1. Hf3Si (Pm-3n): DFT (r2SCAN) zz component of the Hf electric-field-gradient tensor in its principal axis system 24.1 ×10²¹ V/m², Hf-site field-gradient asymmetry parameter 0.00, absolute value of eQV_zz/h at the hafnium nucleus 1965 MHz, highest ν$_{NQR}$(Hf) 421 MHz, zz component of the Si electric-field-gradient tensor in its principal axis system 0.00 ×10²¹ V/m²
2. Li5PaS5 (C2/m): DFT (r2SCAN) zz component of the Pa electric-field-gradient tensor in its principal axis system 13.8 ×10²¹ V/m², Pa-site field-gradient asymmetry parameter 0.25